{"compound": "amorphous oxide with a metal composition of In:Ga:Zn = 2:3:1", "system": "Ga atom (with a share of the trapped electrons; neighbours O at 1.88, 1.88 and 2.07 Å; nearest metal In at 2.72 Å; 1.45 Å from the defect) at an O vacancy (charge 0; the missing O was bonded to 2 In and 1 Ga; nearest metals Ga at 1.5 Å, In at 2.4 Å, In at 2.5 Å, Zn at 2.9 Å and Ga at 2.9 Å)", "method": "LAK on r2SCAN geometries", "remark": "such values missed their lab check; a learned potential made the glass", "⁷¹Ga C_Q [MHz]": 23.7, "EFG asymmetry parameter η": 0.15}
{"compound": "wurtzite aluminum nitride", "system": "W incorporated on the Al sublattice (W_Al), charge -1, spin 2, about Cs symmetry, nucleus: W with 4 N at 2.03 to 2.17 Å, part of the defect and with the most spin", "method": "DD-PBE0 on HSE06 geometries", "remark": "transition-metal guests' couplings missed their lab check; sensitive to the k-mesh; much of the isotropic part may be the PAW potential's error; the PAW potential made test molecules' isotropic parts too large; the orbital term is left out, and may be large; the isotropic part lacks core polarization", "isotropic hyperfine parameter a for ¹⁸³W [MHz]": -33.2}
{"compound": "a single Al adatom on bare monoclinic HfO2(-111)", "method": "HSE06//r2SCAN+rVV10", "remark": "the same calculation in r2SCAN+rVV10 missed its lab check on barriers", "adatom migration barrier for hopping in the most favourable direction [eV]": 0.984, "adatom migration barrier for hopping in the second most favorable direction [eV]": 1.167}
{"compound": "ferroelectric LN", "system": "Sr incorporated on the Li sublattice (Sr_Li), under the most favourable growth conditions for the dopant, Δμ_Sr = -3.66 eV and Δμ_Li = -1.75 eV relative to the elemental phases", "method": "r2SCAN with HSE06 band edges", "remark": "not checked against measurements", "formation energy in the +1 charge state with the Fermi level at the valence band maximum [eV]": -2.27, "formation energy with the Fermi level at midgap [eV]": 0.24}
{"compound": "amorphous In-Ga-Zn oxide (In:Ga:Zn = 3:2:1)", "system": "In atom (bonded to 5 O; 3.83 Å from the defect) at an O vacancy (charge 0; the missing O was bonded to 1 In, 2 Ga and 1 Zn; nearest metals In at 1.6 Å, Ga at 1.6 Å, Ga at 2.7 Å, Zn at 3.1 Å and Ga at 3.2 Å)", "method": "r2SCAN meta-GGA", "remark": "such values missed their lab check, which had only other elements; a learned potential made the glass; the structure isn't a minimum in HSE06", "indium-115 quadrupolar coupling C_Q [MHz]": -226, "EFG asymmetry parameter η": 0.53}
{"compound": "alpha-aluminum oxide", "space_group": "No. 167", "system": "Pt interstitial defect (Pt_i), total spin moment of 0 μB in the +4 charge state and 1 μB in the +3 charge state", "method": "HISS", "remark": "the same atoms are lower as another defect; an unsure charge correction; such values missed their lab check", "emission linewidth at 0 K for electron capture by the +4 charge state [eV]": 0.92}
{"compound": "pristine W(110)", "system": "surface W atom (bonded to 10 W, and to C of the adsorbate; 0.1 Å above the adsorbate-free surface's top heavy atom; one of 2 alike) beside intact adsorbed hexafluorobutadiene, surface coverage 0.88 nm⁻²", "method": "r2SCAN ΔSCF on r2SCAN+rVV10 geometries", "remark": "its lab check passed, but had no case like this; at best metastable, as a reacted form is lower", "W 4f7/2 binding energy (referenced to the Fermi level, calibrated to one measured line) [eV]": 31.02, "W 4f7/2 CLS relative to the substrate component [eV]": -0.37, "initial-state component of the W 4f7/2 binding energy shift with respect to the substrate line [eV]": -0.27, "W 4f7/2 final-state shift vs. the substrate line [eV]": -0.10}
{"compound": "anatase TiO2:La,W (2 La and 1 W at Ti sites, 8-formula-unit cell)", "system": "most stable configuration found, cell and ions fully relaxed, P1 symmetry, ideal anatase axes (a ≤ b), single-domain response at fixed strain, T = 0 K", "method": "DFT (PBEsol)", "remark": "the same calculation in r2SCAN+rVV10 missed its lab check; the anatase cell is probably only metastable; the anatase cell is partly reconstructed", "smallest principal value of the zero-frequency dielectric tensor": 14.4, "middle principal value of the diagonalised static permittivity tensor": 18.6, "max. principal static k-value": 25.8}
{"compound": "Cd-substituted wurtzite ZnO (25% cation-site substitution)", "system": "(0001) film, in-plane biaxial strain -3%, a single quasi-random Zn36Cd12O48 configuration, best (lowest) unconstrained path found for reversing P in 48 f.u.", "method": "DFT-LDA", "remark": "not checked against measurements", "transition-state energy for polarization switching, relative to the initial polar state [meV per formula unit]": 71.3}
{"compound": "β-Si3N4(0001) slab with 6.0 F and 6.0 NH per nm² on its surface", "system": "C atom (bonded to H, O and 2 C) of intact adsorbed AlMe2(OiPr), surface coverage 0.67 nm⁻²", "method": "PBEsol ΔSCF on r2SCAN+rVV10 geometries", "remark": "its lab check passed, but had no case like this; at best metastable, as a reacted form is lower", "C 1s BE (vs. E_vac of the adsorbate-free surface, one-point calibration to experiment) [eV]": 291.04}
{"compound": "Mg diffusing along the Σ11 (113)[1-10] STGB of fcc Rh", "method": "r2SCAN meta-GGA", "remark": "this method missed its lab check", "Em of the substitutional Mg–Rh vacancy pair along [1-10] [eV]": 1.32, "Em of the substitutional Mg–Rh vacancy pair along [33-2] [eV]": 2.15}
{"compound": "amorphous In-Zn-O with In:Zn = 5:1", "system": "O atom (neighbours In at 2.15 Å (which has 5 O), In at 2.17 Å (6 O), In at 2.18 Å (5 O), Zn at 2.24 Å (5 O)), defect-free, melt-quenched sample 1, broadened by 1 eV, energy scale aligned to the experimental peak of ZnO", "method": "LAK with a full core hole on r2SCAN geometries", "remark": "such values missed their lab check; a learned potential made the glass", "O K-edge absorption onset at a cross section of 0.25 Mb [eV]": 531.50, "spectral centroid Ec of the oxygen K-edge absorption in the range 528 to 548 eV [eV]": 537.92, "photon energy of the 1st of 3 absorption maxima at the oxygen K edge [eV]": 533.7, "O K-edge absorption peak energy (2nd of 3 peaks) [eV]": 536.9, "O K-edge absorption peak energy (3rd of 3 peaks) [eV]": 539.7}